formula	space group	case	functional	remark	result
rhombohedral ordered Sn0.6Ge0.1Si0.3	R3m	+3% (0001) biaxial strain	GGA-PBEsol	-	volume per atom 30 Å³/atom
tetragonal silver scandium selenide (AgScSe2)	P4_2/m	-	GGA-PBEsol	-	electron effective mass m* 1.16 m₀
Al4BN4P	R3m	-	MACE-MPA-0 (machine-learned potential)	-	volume per atom 11 Å³/atom
tetragonal intermetallic Ti2NbAl5	I4/mmm	-	optB88-vdW	-	volume per atom 16 Å³/atom
orthorhombic CrSCl (chromium sulfide chloride)	Pmmn	-	r²SCAN+rVV10	-	volume per atom 20 Å³/atom
hexagonal intermetallic La6CoSn2	P-62m	-1.5% (0001) biaxial strain	r2SCAN meta-GGA	-	volume per atom 30 Å³/atom
monoclinic intermetallic Fe2Pt3Pd7	C2/m	-	EAM (force field)	without LO-TO splitting	highest optical phonon frequency at Γ 229 cm^-1
tetragonal intermetallic Nb2WAl	P4/mmm	-	SCAN	-	volume per atom 17 Å³/atom
tetragonal intermetallic WNi5Al4	P4/mmm	-	PET-OMat-S (machine-learned potential)	-	frequency of the lowest Γ-point optical mode (negative values denote imaginary frequencies) 78.61 cm^-1
rhombohedral titanium niobium boride (Ti2Nb2B3)	R-3m	-	r2SCAN meta-GGA	-	formation energy per atom -0.3 eV/atom
Rh6FeIr	P-3m1	-	r2SCAN meta-GGA	-	volume per atom 14 Å³/atom
tetragonal titanium niobium lead arsenide (TiNbPb2As2)	P4mm	-	PET-OMAD-S (machine-learned potential)	without LO-TO splitting	highest optical phonon frequency at Γ 269 cm^-1
orthorhombic intermetallic TaMoIr2Co4	Cmmm	under uniaxial strain of +1.5% in the [001] direction, other dimensions fixed	r2SCAN meta-GGA	-	calculated bandgap 0.0 eV
tetragonal NbS2 (niobium disulphide)	I4_1/a	-	r2SCAN meta-GGA	-	frequency of the lowest Γ-point optical mode (negative values denote imaginary frequencies) 53.89 cm^-1
ZrGe2	P6222	-	DFT-LDA	-	formation energy per atom -0.6 eV/atom
V8O15	P-1	+2.25% uniaxial strain along [010], other dimensions held	r2SCAN meta-GGA	-	calculated bandgap 0.0 eV